* hexagonal tungsten aluminum carbide W₂AlC [No. 194]: GGA-PBEsol density of states within about 0.2 eV of the Fermi level 0.612 states/eV per atom
* Pd4Si [Cmmm]: GGA-PBEsol density of states within about 0.2 eV of the Fermi level 0.428 states/eV per atom, shear modulus (Hill average) 61.27 GPa, Young's modulus (Hill average) 165.8 GPa, Poisson's ratio (Hill average) 0.353, longitudinal speed of sound in a polycrystal 5.156 km/s, transverse speed of sound in a polycrystal 2.458 km/s; vs experimental value: Pd4Si (amorphous): shear modulus = 35.5 GPa (293 K), Young's modulus = 88 GPa, Poisson's ratio = 0.4
* Rh3NiGa2 [P-3m1]: GGA-PBEsol density of states within about 0.2 eV of the Fermi level 0.933 states/eV per atom, shear modulus (Hill average) 71.92 GPa, Young's modulus (Hill average) 194.7 GPa, elastic constant C11 358.7 GPa, elastic constant C12 179.3 GPa, elastic constant C13 139.3 GPa
* orthorhombic intermetallic MgRhPtAu [No. 47]: GGA-PBEsol density of states within about 0.2 eV of the Fermi level 0.989 states/eV per atom, mean Fermi velocity 3.693 10⁵ m/s, shear modulus (Hill average) 67.90 GPa, Young's modulus (Hill average) 181.0 GPa, Poisson's ratio (Hill average) 0.333, longitudinal speed of sound in a polycrystal 4.371 km/s